Simulation summary

* monoclinic Ga₂O₃, P dopant on an O site, charge 0, spin 1/2, on the O site with 3 Ga at a mean 1.91 Å, about Cs symmetry, nucleus: Ga with 4 O at 1.84 to 1.87 Å, 3.06 Å from the atom with the most spin, mean of 2 alike: hybrid DFT (HSE06) (remark: this charge is never the stable one; the isotropic part lacks core polarization) smallest-magnitude principal value of the ⁶⁹Ga hyperfine tensor -25.6 MHz, gallium-69 hyperfine parameter along the principal axis of second-strongest coupling -29.0 MHz, ⁶⁹Ga principal hyperfine coupling constant (largest in magnitude) -29.6 MHz
* alpha-GaN, Co interstitial defect, charge +2, spin 3/2, about C3v symmetry, nucleus: Ga with 4 N at 1.90 to 2.02 Å and 1 Co at 2.58 Å, 2.58 Å from the atom with the most spin, mean of 3 alike: hybrid DFT (HSE06) (remark: the isotropic part lacks core polarization) smallest-magnitude principal value of the ⁶⁹Ga hyperfine tensor -4.07 MHz, gallium-69 hyperfine parameter along the principal axis of second-strongest coupling -5.55 MHz, ⁶⁹Ga principal hyperfine coupling constant (largest in magnitude) -6.67 MHz
* cubic GaAs, pair made of a Ga monovacancy and a N dopant on an As site, charge -2, spin 1/2, about C1 symmetry, nucleus: Ga with 4 As at 2.46 to 2.50 Å, 2.47 Å from the atom with the most spin: hybrid DFT (HSE06) (remark: the isotropic part lacks core polarization) smallest-magnitude principal value of the ⁶⁹Ga hyperfine tensor 11.5 MHz, gallium-69 hyperfine parameter along the principal axis of second-strongest coupling 14.7 MHz, ⁶⁹Ga principal hyperfine coupling constant (largest in magnitude) 46.0 MHz
* 3C-GaP, P monovacancy, charge +2, spin 1/2, about C3v symmetry, nucleus: Ga with 3 P at 2.31 Å, with the most spin, mean of 3 alike: hybrid DFT (HSE06) (remark: this charge is never the stable one; the isotropic part lacks core polarization) smallest-magnitude principal value of the ⁶⁹Ga hyperfine tensor 39.2 MHz, gallium-69 hyperfine parameter along the principal axis of second-strongest coupling 39.3 MHz, ⁶⁹Ga principal hyperfine coupling constant (largest in magnitude) 128 MHz
* alpha-quartz SiO2 [P3221], B on Si's site next to Ga on Si's site, charge -1, spin 1/2, about C1 symmetry, nucleus: Ga with 4 O at 1.78 to 1.91 Å, part of the defect, 1.91 Å from the atom with the most spin: hybrid DFT (HSE06) (remark: the isotropic part lacks core polarization) smallest-magnitude principal value of the ⁶⁹Ga hyperfine tensor -72.8 MHz, gallium-69 hyperfine parameter along the principal axis of second-strongest coupling -77.1 MHz, ⁶⁹Ga principal hyperfine coupling constant (largest in magnitude) -79.6 MHz
* InGaZnO4 [P2/m], Co on Ga's site, Ga and Zn ordered in rows, charge 0, spin 2, about Cs symmetry, nucleus: Ga with 5 O at 1.88 to 2.10 Å, 3.08 Å from the atom with the most spin: hybrid DFT (HSE06) (remark: the isotropic part lacks core polarization) smallest-magnitude principal value of the ⁶⁹Ga hyperfine tensor -7.02 MHz, gallium-69 hyperfine parameter along the principal axis of second-strongest coupling -8.26 MHz, ⁶⁹Ga principal hyperfine coupling constant (largest in magnitude) -8.52 MHz